LiCu3TiS4 (P-43m)
functional: HSE06 hybrid DFT
calculated lowest direct bandgap: 3.05 eV
density: 3.69 g cm⁻³
formation energy ΔE<sub>cp</sub> relative to the most competing phases: -43 meV per atom